First-principles data

A sheet of NbWSe4 (+0.5% biaxial strain in its plane) was studied in PBE, where its density of states within about 0.2 eV of the Fermi level equals 0.553 states/eV per atom, its energy relative to the unstrained cell equals 0.486 meV/atom and its mean in-plane stress, positive in tension equals 0.606 N/m.

Pd5AuSn2 (space group Amm2) was studied in SevenNet-0 (machine-learned potential), where its shear modulus (Hill average) equals 16.49 GPa, its Young's modulus (Hill average) equals 47.50 GPa, its Poisson's ratio (Hill average) equals 0.441, its longitudinal speed of sound in a polycrystal equals 3.630 km/s, its transverse speed of sound in a polycrystal equals 1.183 km/s and its elastic Debye temperature equals 155.8 K.

Within PBE, zinc-blende ZnO is found to have a theoretical band gap of 0.72 eV. Experiment gives it a band gap of 3.27 eV (zinc blende).

In2TeSe (space group P3m1) was studied in MACE-MPA-0+D3(BJ) (machine-learned potential), where its elastic constant C44 equals 7.26 GPa and its Poisson's ratio (Hill average) equals 0.286.